Task: estimate the r2SCAN, from the Fermi surface result for Ca₂Pt₃Si (#166).
Answer: mean plasma frequency 4.92 eV

Task: estimate the r2SCAN, from the Fermi surface result for CaAg₂Si₂ (#139).
Answer: mean plasma frequency 5.57 eV

Q: What does r2SCAN, from the Fermi surface give for CsRh₂Cd₄ (#123)?
A: The mean plasma frequency is 3.41 eV.